{"formula": "reaction Mo(acac)3(g) + 3/2 H2(g) → Mo(s) + 3 CH3CCC(CH3)O(g) + 3 H2O(g)", "case": "acac: acetylacetonate", "xc": "r2SCAN+rVV10//rev-vdW-DF2", "remark": "this method missed its lab check, putting depositions too far uphill", "ΔE_el for the reaction [eV]": 7.76, "thermodynamic driving force as ΔG of reaction at 200 °C, each gas at 1 bar [eV]": 4.14, "thermodynamic driving force as ΔG of reaction at 300 °C, each gas at 1 bar [eV]": 3.39, "thermodynamic driving force as ΔG of reaction at 400 °C, each gas at 1 bar [eV]": 2.65}
{"formula": "the reaction 1/3 Ru3(CO)12(g) + 2 O2(g) → Ru(s) + 4 CO2(g)", "xc": "RPBE//rev-vdW-DF2", "remark": "this method missed its lab check, putting depositions too far uphill", "ΔE_el for the reaction [eV]": -9.50, "thermodynamic driving force as ΔG of reaction at 200 °C, each gas at 1 bar [eV]": -10.24, "thermodynamic driving force as ΔG of reaction at 300 °C, each gas at 1 bar [eV]": -10.40, "thermodynamic driving force as ΔG of reaction at 400 °C, each gas at 1 bar [eV]": -10.57}